YIn2GeTe4 (P2/m)
functional: r2SCAN+rVV10
states at the Fermi level: 0.37 per eV per atom